According to HSE06 hybrid DFT, Sb on S's site in Sb2S3 (C2/m) (site 4i at 0.43 0 0.15) has a (+/-) transition level above the valence band of 1.38 eV and a (+/-) transition level below the conduction band of 0.38 eV.

According to r2SCAN+rVV10 with HSE06 band edges, an interstitial hydrogen atom in WZ InP has a (+/-) transition level above the valence band of 1.14 eV and a (+/-) transition level below the conduction band of 0.34 eV.